{"compound": "Nb7B4C4", "space_group": "Immm, no. 71", "system": "crystal structure from r²SCAN, cell edges a, b, c in order of increasing length", "method": "r²SCAN with spin–orbit coupling + Boltzmann transport with a constant mean free path", "remark": "the same calculation in r2SCAN missed its lab check; so anisotropic that a polycrystal's value can lie far from the mean", "1/(e·abs(mean RH)) at 295 K [×10²² cm⁻³]": 1.15, "Hall mobility at 295 K normalized to a 1 nm mean free path [cm²/(V s)]": 2.66}